Simulation summary

DFT (PBEsol) gives orthorhombic ordered BaScAs0.5P0.5 (Imma, #74) a vL (polycrystal) of 3.206 km s⁻¹, a vt (polycrystal) of 1.799 km s⁻¹ and a Debye temperature from elastic constants of 189.4 K.